DFT results

crystal, space group, case, method, result
Ir1 Ru3, "P-3m1, trigonal", "+2% biaxial strain in the (11-20) plane, other dimensions held", PET-OMat-S (machine-learned potential), E_strain 24.78 meV per atom; average in-plane stress (tensile positive) 13.54 GPa
Al2 La1 O6 Y1, "P4/mmm, tetragonal", +3% biaxial strain in the (001) plane, PW91, E_strain 20.47 meV per atom; average in-plane stress (tensile positive) 10.06 GPa
zincblende SiGe, -, "+1.6% biaxial strain in the (110) plane, other dimensions held", GGA-PBE, E_strain 6.357 meV per atom; average in-plane stress (tensile positive) 2.799 GPa
As3 Ga7 In1 P5, "Cm, monoclinic", +1% uniaxial strain along [010], MACE-MPA-0 (machine-learned potential), E_strain 0.716 meV per atom; tension-positive uniaxial stress 1.014 GPa